Simulation summary

| crystal | system | theory | remark | result |
|---|---|---|---|---|
| a-InGaZnO4 | O atom (bonded to 1 Ga and 3 Zn; 2.44 Å from the defect) at an O vacancy with one H 2.4 Å away (charge -1; as H on metal; the missing O was bonded to 3 In and 1 Ga; the metals nearest to the vacant site are Ga at 1.4 Å, In at 1.9 Å, In at 2.1 Å, In at 2.5 Å and Ga at 3.4 Å) | HSE06 on r²SCAN geometries | such values missed their lab check; a learned potential made the glass; it may ionize in a larger cell; metals trap two of the electrons, and in HSE06 such forms are almost never as stable as charge +1 | ¹⁷O quadrupole coupling constant (C_Q) -3.44 MHz |
| SiHCl3(ad) → SiHCl2(ad) + Cl(ad) on RuSi(110) (CsCl prototype, Ru/Si-terminated) with TMM precoverage 2.1 nm⁻² | 0.97 nm² cell, tmm: trimethylenemethane | RPBE//rev-vdW-DF2 | it may split as it lands; the reactant is unbound in this method, so this means little | forward barrier Ea,fwd, referenced to the adsorbed reactant 1.09 eV |